## (100)-oriented ZnSrBaP2 surface [Cmc21], 6.4 Å thick layer
DFT-PBEsol results
surface energy: 0.84 J m⁻²

## (10-10)-oriented Sn2In3PdCa3 surface [P-62m], 13.1 Å thick layer
SevenNet-l3i5 (machine-learned potential) results
surface energy: 0.50 J m⁻²

## (110)-oriented Rh3TaTi2 surface [P4/mmm], 6.2 Å thick layer
DFT-r2SCAN results
surface energy: 2.18 J m⁻²

## (100)-oriented Cu2CeSi2 surface [I4/mmm], 4.0 Å thick layer
DFT (LDA) results
remark: doubtful: it includes the strain energy of another functional's geometry
surface energy: 1.86 J m⁻²

## (100)-oriented MoYO3 surface [Pnma], 11.8 Å thick layer
DFT-PBEsol results
remark: not the ground state; doubtful: the cells may be in different spin or electronic states, so their differences needn't come from the stated change
surface energy: 1.26 J m⁻²

## (110)-oriented AlFeCrW surface [F-43m], 8.3 Å thick layer
DFT-r2SCAN results
remark: doubtful
surface energy: 2.15 J m⁻²

## (10-10)-oriented Ga3Pd2Ca3Ge surface [P-62m], 18.8 Å thick layer
PET-OMAD-S (machine-learned potential) results
surface energy: 0.91 J m⁻²

## (100)-oriented Li2CsSb surface [Pmmn], 19.1 Å thick layer
DFT-HSE06 results
surface energy: 0.44 J m⁻²

## (100)-oriented PbCs2Cl2At2 surface [I4/mmm], 5.7 Å thick layer
DFT-HSE06 results
surface energy: 0.10 J m⁻²

## (10-10)-oriented BiSnCs surface [P63mc], 7.9 Å thick layer
PBEsol+D3(BJ) results
remark: doubtful: it includes the strain energy of another functional's geometry
surface energy: 0.59 J m⁻²

## (100)-oriented In5Nb2 surface [P4/mbm], 10.0 Å thick layer
DFT-PBEsol results
surface energy: 1.45 J m⁻²

## (101)-oriented tetragonal U3Si surface, 7.3 Å thick layer
MS-B86bl results
remark: doubtful: it includes the strain energy of another functional's geometry
surface energy: 1.89 J m⁻²

## (001)-oriented ZnSb2 surface [P21/c], 8.6 Å thick layer
r²SCAN+D3(BJ)+SOC results
remark: doubtful: it includes the strain energy of another functional's geometry
surface energy: 0.56 J m⁻²

## (010)-oriented CuCo2Ru3 surface [Amm2], 5.2 Å thick layer
PET-OMat-S (machine-learned potential) results
surface energy: 2.54 J m⁻²

## (100)-oriented TiZrSi surface [P4/nmm], 5.6 Å thick layer
BEEF-vdW results
surface energy: 2.28 J m⁻²

## (110)-oriented ordered InTe0.5S0.5 surface [Pmn21], 9.4 Å thick layer
PET-MAD-S 1.6 (machine-learned potential) results
surface energy: 0.31 J m⁻²

## (010)-oriented Zn2SiF8 surface [C2/m], 9.7 Å thick layer
DFT-HSE06 results
surface energy: 0.44 J m⁻²

## (010)-oriented GaIn2Sc2N5 surface [Immm], 6.8 Å thick layer
r²SCAN+rVV10 results
surface energy: 1.28 J m⁻²

## (001)-oriented B-Ta2O5 surface, 8.0 Å thick layer
DFT-r2SCAN results
surface energy: 1.72 J m⁻²

## (110)-oriented Sn2PbS2Se surface [Cmc21], 5.7 Å thick layer
PET-MAD-S 1.6 (machine-learned potential) results
surface energy: 0.08 J m⁻²

## (11-20)-oriented NiSiP2 surface [P3m1], 5.2 Å thick layer
r²SCAN+rVV10 results
surface energy: 1.20 J m⁻²

## TiIrZn2 [P21/m], (010) surface, 8.5 Å film
DFT-PBEsol results
surface energy: 1.82 J m⁻²

## (110)-oriented Mo4W5Ta surface [P4/mmm], 6.7 Å thick layer
BEEF-vdW results
remark: doubtful: it includes the strain energy of another functional's geometry
surface energy: 3.28 J m⁻²

## (001)-oriented NiNbB2 surface [Pnma], 8.1 Å thick layer
vdW-DF3-opt2 results
remark: doubtful: it includes the strain energy of another functional's geometry
surface energy: 3.30 J m⁻²